When the reaction Ge-Se + HF → Ge-F + H-Se of one molecule with one Ge-Se bond in GeSe in non-crystalline form (scission of one 2.4 Å bond chosen for its low-energy product, with 4 Se around the attacked germanium and 2 Ge subtending 94° at the leaving selenium) is calculated with r2SCAN on r2SCAN+rVV10 geometries (remark: barely checked against measurements; a learned potential made the glass; other bonds change too; probably about 0.2 eV too low, to judge by coupled cluster on molecules), the ETS (vs. free gas + empty glass) is 0.75 eV and the activation energy relative to the molecule's lowest-energy state next to the bond is 0.80 eV.
We ran r2SCAN ΔSCF on r2SCAN+rVV10 geometries on a C atom (in C5H7O2; bonded to H and 2 C) of reacted acetylacetone (enol) (split into C5H7O2 (on Sn) and H (on O)) on bare rutile SnO2(110) (coverage 0.78 per nm²) (remark: its lab check passed, but had no case like this; other products may be lower) and found that its C 1s binding energy (referenced to the vacuum level of the adsorbate-free surface, calibrated to one measured line) is 290.18 eV.
We ran HSE06 on r2SCAN geometries on an In atom (with a share of the trapped electrons; neighbours O at 2.16, 2.21, 2.22, 2.30 and 2.38 Å; nearest metal Ga at 2.72 Å; 2.41 Å from the defect) at an O vacancy (charge 0; the missing O was bonded to 2 In and 1 Ga; nearest metals Ga at 1.5 Å, In at 2.4 Å, In at 2.5 Å, Zn at 2.9 Å and Ga at 2.9 Å) in amorphous oxide with a metal composition of In:Ga:Zn = 2:3:1 (remark: such values missed their lab check, which had only other elements; a learned potential made the glass) and found that its quadrupole coupling constant C_Q of ¹¹⁵In is 260 MHz and its EFG asymmetry parameter η is 0.32.
We ran harmonic transition-state theory on r2SCAN+rVV10//rev-vdW-DF2 on the reaction Ru(PhEt)(chd)* → Ru(PhEt)* + chd* on Ru(10-15) precovered with 5.9 CO per nm² (1.69 nm² cell, PhEt: ethylbenzene, chd: 1,3-cyclohexadiene) (remark: the same calculation in rev-vdW-DF2 missed its lab check on clean surfaces' barriers; the barrier may be far too high, as the path may not begin at the reactant's lowest pose; the barrier may be far too high, as the top wasn't joined to the reactant; no saddle, as the path falls straight to the products; may be too fast, as any rise to the separated fragments isn't counted) and found that its log10 of the reactive sticking coefficient at 300 °C, neglecting site blocking by the layer is 0.0.
When SiH3N(CH3)2(ads) → SiH2N(CH3)2(ads) + H(ads) on acac-precovered (2.6 nm⁻²) Co/Si-terminated CoSi(100) (1.56 nm² cell, acac: acetylacetonate) is calculated with r2SCAN+rVV10//rev-vdW-DF2 (remark: the same calculation in rev-vdW-DF2 missed its lab check on clean surfaces' barriers; the energy of spin polarization is rev-vdW-DF2's; the slab's lower magnetic state isn't used; it binds differently on the clean surface; the clean surface's cell may differ in width; the top lies below the separated reactants or products), the ΔΔE_TS (covered − clean, each vs. gas phase) is 1.79 eV.
When a regular O atom (as a self-trapping site) near the interface of amorphous Al2O3 on amorphous InGa3Zn2O8 (1.9 Å from interface 2 in a-Al2O3, coordinated by 2 Al) is calculated with HSE06 (remark: one site in one model; the glass itself may hold the carrier; this method missed its lab check; includes rebonding), the mass-weighted atomic displacement on charge capture or emission, ΔQ (+2/+1) is 4.7 amu^½ Å.
When HF2⁻-mediated Si–Ge bond scission in the SiGe model cluster Si(GeH3)(OH)2-GeH3 in water (associative pathway, 2 additional explicit waters, etchant concentration 1 mol/L) is calculated with ωB97M-V/SMD//B3LYP-D4 (remark: this method missed its lab check), the relative Gibbs energy of the post-reaction complex (25 °C, separated reactants as zero) is -95.6 kJ/mol.
When Mo diffusing interstitially in orthorhombic titanium monosilicide (space group Pnma) (b < c < a) is calculated with RPBE on r2SCAN geometries (remark: not checked against measurements), the diffusion barrier along [010] is 0.80 eV, the migration barrier in all three dimensions is 1.15 eV, the transition-state solution energy of Mo, highest saddle, vs. elemental bulk Mo is 5.82 eV, the true interstitial energy above the ground-state configuration on a host lattice site is 0.14 eV and the activation energy for migration as a true interstitial, with no stop on a host atom's site is 0.66 eV.
When CC(O)CC(CF2)O adsorbed on Al/Cu-terminated η2-CuAl(001) (axes b < c < a) is calculated with r2SCAN+rVV10//rev-vdW-DF2 (remark: the same calculation in rev-vdW-DF2 missed its lab check), the formation energy (gas-phase reference states: CH4, H2O, HF, H2) is 9.25 eV.
We ran harmonic transition-state theory on rev-vdW-DF2 on the reaction MoOCl4* → MoCl4* + O* on Si-terminated tetragonal MoSi2(112) precovered with 7.3 H per nm² (1.24 nm² cell) (remark: this method missed its lab check on clean surfaces' barriers; the barrier may be too high, as the path starts above the reactants' lowest state; the surface itself rearranges; the layer rearranges into a higher form than its reference, and a lower one may exist; any barrier to entering the layer is left out; may be too fast, as any rise to the separated fragments isn't counted) and found that its log10 of the reactive sticking coefficient at 300 °C, neglecting site blocking by the layer is 0.0.
We ran ωB97X-D3(BJ) on gaseous Sc(NH2)(NEtMe)2⁺ (doublet, rearranged, cation of: amidobis(ethylmethylamido)scandium) and found that its shortest d(Sc–N) is 1.940 Å.
We ran all-electron r2SCAN ΔSCF on r2SCAN+rVV10 geometries on an O atom (bonded to H and C; O-C 1.42 Å) of gaseous ethylene glycol (single molecule in vacuum) and found that its XPS chemical shift of O 1s vs. O bonded to 2 H in H2O(g) is -1.25 eV.
When vacant O site in amorphous InGaZnO4 (270 K/ps quench) (Fermi level at the conduction band minimum (CBM), statistics over 32 possible electron trap sites) is calculated with DD-PBE0 (remark: a learned potential made the glass; not checked against measurements), the share of sites most stable in charge state +2 is 28 %.
We ran HSE06-D3(BJ)//r2SCAN+rVV10 on the reaction Si-H* + Zr(NEtMe)4 → Si-Zr(NEtMe)3* + HNEtMe (ligand exchange on a hydrogen-ended surface) on dimerized silicon (100)-(2×1) with one Si–H bond per dimer atom (1.18 nm² surface cell) (remark: not checked against measurements) and found that its adsorption energy prior to reaction (negative values indicate binding) is -0.96 eV, its final-state energy with the by-product desorbed, referenced to the isolated reactants is -0.56 eV, its reaction energy ΔE at the best site sampled, with reactants and products at infinite separation is -0.66 eV, its relative energy of the adsorbed product state before desorption (separated reactants = 0) is -0.88 eV and its energy of desorption of the volatile reaction product is 0.32 eV.
We ran HSE06 on Bi substituting for In (Bi_In) in indium mononitride (remark: this charge state isn't settled) and found that its distance between Bi and its nearest neighbor N in the +2 charge state is 2.12 Å and its Δr(Bi) from the lattice site, q = +2 is 0.01 Å.
When a Si atom (bonded to 4 O at 1.60 to 1.63 Å; bonded to the added O; 3.1 Å into the amorphous SiO2 from the interface) at a Si dangling bond (backed by three O) with added OH (charge 0; 2.6 Å into the amorphous SiO2 from the interface) in a stack of SiO2/Si(001) interface is calculated with HSE06 ΔSCF (remark: atoms' shifts narrowly missed their lab check; one small model of the interface; the frozen core made Si's shifts 12% too large in test molecules; includes this model's interface dipole), the Si 2p core-level shift relative to the mean binding energy inside defect-free Si is 3.84 eV.
We ran ωB97M-V//r2SCAN+rVV10 on the reaction Al* + 3 F* + 3 Hacnac(g) → Al vacancy + Al(acnac)3(g) + 3 HF(g) (acnac = 4-iminopent-2-en-2-olate) at a top Al atom (originally bonded to 5 F) on 5-coordinate surface site on α-AlF3(01-12) (surface unit cell of 1.92 nm²) (remark: r2SCAN+rVV10 missed its lab check on which materials etch) and found that its ΔE_rxn per atom removed (overall reaction) is 4.96 eV.
When Br substituting for P (Br_P) in zinc blende boron monophosphide (μi = μi(pure element) for every species) is calculated with HSE06 (remark: not checked against measurements), the defect formation energy with EF halfway between the VBM and CBM is 5.55 eV, the thermodynamically stable charge state at EF = E_VBM + Eg/2 is 1 e, the defect formation energy ΔHD,q (q = +2, EF = EV) is 3.63 eV, the defect formation energy ΔHD,q (q = +1, EF = EV) is 4.57 eV and the defect formation energy ΔHD,q (q = 0, EF = EV) is 6.03 eV.
We ran rev-vdW-DF2 on the band of the bend of OH bonded to Si (mixed with the Si-O stretch of OH bonded to Si; the 2nd highest in wavenumber of 3 such; one mode per cell) at the reacting site after the step O-H* + SiMe2(NMe2)2 → O-SiMe(NMe2)2* + CH4 on amorphous SiO2 surface model (OH coverage = 4.1 nm⁻²) (1.5 nm² supercell) (remark: not checked against measurements; one small patch, and a learned potential made the glass; the product may have lower forms) and found that its IIR per cell (E ⊥ surface) is 8.4 km/mol.
We ran r2SCAN+rVV10 on the band of the rock of CH2 bonded to C and three Mo (one mode per cell) at the reacting site before the step Et* → CH2=CH2* + H* (earlier: Et is adsorbed alone) on bare Mo(110) (1.1 nm² cell) (remark: not checked against measurements) and found that its IIR per cell (E ⊥ surface) is 0.0 km/mol.
When the gas-phase protolysis HfI4 + PH3 → Hf(PH2)I3 + HI is calculated with CCSD(T)//ωB97X-D3(BJ) (remark: the same calculation in ωB97M-V missed its lab check on transition metals' reaction enthalpies), the ΔH_rxn at 298 K is 133.5 kJ/mol.
When the P–F complex (P_Si–F_O) in tetragonal zirconium(IV) silicate (space group I4_1/amd) (charge -1, spin 1/2, about C1 symmetry, nucleus: F with 2 Zr at 2.10 to 2.18 Å, 3 O at 2.32 to 2.40 Å and 1 P at 2.40 Å, part of the defect, 2.18 Å from the atom with the most spin) is calculated with r2SCAN on HSE06 geometries (remark: this charge is never the stable one; in a test radical the isotropic part was over 25% off the all-electron value), the Fermi contact hyperfine constant for ¹⁹F is 31.9 MHz and the anisotropic ¹⁹F hyperfine constant b (A∥ = a + 2b) is 36.1 MHz.
We ran r2SCAN on an In atom (bonded to 6 O; to 5 O without the defect; 3.12 Å from the defect) at interstitial H (charge +1; as a hydroxyl; nearest metals In at 2.8 Å, In at 2.9 Å, In at 2.9 Å, In at 3.0 Å and In at 3.0 Å) in amorphous oxide with a metal composition of In:Ga:Zn = 10:1:1 (remark: such values missed their lab check, which had only other elements; a learned potential made the glass; includes a lasting rearrangement of the glass) and found that its quadrupole coupling constant C_Q of ¹¹⁵In is -219 MHz and its EFG asymmetry parameter η is 0.62.
We ran LDA on a bilayer of α-In2Se3-type Al2Te3 (fourfold side down) sliding from AbBcA BcCaB to AbBcA CaAbC stacking (sites labeled bottom to top, uppercase for anions and lowercase for cations) (remark: not checked against measurements; rough, as the gap is nearly or fully closed; a change to the β form may be easier than sliding) and found that its sliding barrier (out of AbBcA BcCaB stacking) is 25.94 meV per unit cell, its sliding barrier per area (out of AbBcA BcCaB stacking) is 1.840 meV/Å² and its sliding barrier (out of AbBcA CaAbC stacking) is 17.79 meV per unit cell.